formula; symmetry; theory; result
Hg2TeS; I-42d; r²SCAN+rVV10; "mean Bader effective charge Q_B of Hg 0.38 e; mean Bader effective charge Q_B of Te -0.17 e; mean Bader effective charge Q_B of S -0.59 e"
YRhSn; Pnma; r2SCAN meta-GGA; "mean Bader effective charge Q_B of Y 1.67 e; mean Bader effective charge Q_B of Rh -1.46 e; mean Bader effective charge Q_B of Sn -0.21 e"